r2SCAN+D3(BJ) run on C40H60N2O6 in P-1, at 1 GPa finished: lowest q = 0 optical phonon frequency ν_opt (minus sign if imaginary) = 51.22 cm-1